SCAN gives Tl₆SiGeF₁₄ in Cmmm a theoretical electronic band gap of 3.85 eV. PBEsol predicts that the (11-20) face of ordered In₀.₅Ga₀.₅Sb in P3m1 (8.9 Å thick) has a theoretical electronic band gap of 0.91 eV. Measurements on bulk In0.5Ga0.5Sb (alloy, F-43m) find a band gap of 0.34 eV. PBEsol predicts that PbSn₃Si₄C₅Ge₃ in Pm has a theoretical electronic band gap of 0.00 eV. HSE03 predicts that the (110) surface of CsRbFCl in P4mm (6.3 Å film) has a theoretical electronic band gap of 5.54 eV. PBE gives ordered Ta₀.₂₅Nb₀.₇₅Ru in Cmmm a theoretical electronic band gap of 0.00 eV. HSE06@PBE gives the (001) face of NaCl-type sodium hydride (21.6 Å thick) a theoretical electronic band gap of 4.10 eV. r²SCAN gives CdO in Fm-3m (remark: doubtful: the gap is so narrow that the bands may be crossed or inverted) a theoretical electronic band gap of 0.10 eV. As measured, it has an optical gap of 2.5 eV (direct). PBEsol+D3 predicts that bismuth telluride (Bi₂Te₃) in R-3m has a theoretical electronic band gap of 0.18 eV. Experiment gives it a band gap of 0.15 eV (0 K).